compound, space group, method, bulk modulus B0 [GPa]
intermetallic YIrCuIn, F-43m, DFT-r2SCAN, 124
Pt₃Te₈ (platinum telluride), P-3m1, DFT-r2SCAN, 45
CsZr₂N₃ (cesium zirconium nitride), P6₃/mmc, DFT-r2SCAN, 134
BaCu₄KNaO₈, Fmm2, r2SCAN+U, 65